DFT results

O at the Σ19 (116)[1-10] symmetric tilt grain boundary in bcc W, one solute atom per 0.62 nm²; PBEsol (remark: the same calculation in r2SCAN missed its lab check); lowest segregation energy, referenced to an interstitial site in bulk W (negative values favour segregation): -3.42 eV